Simulation summary

| formula | symmetry | method | remark | mixing energy relative to Li₂SrBr₄ and Na₂SrBr₄ in the C2/m structure [meV per atom] |
|---|---|---|---|---|
| monoclinic NaLiSrBr₄ | Cm | GGA-PBEsol | doubtful: the cell and its end members may not have kept one structure | 9.006 |